r2SCAN predicts that YGaGe2 (P4/mmm) has a heat of formation of -0.4 eV/atom.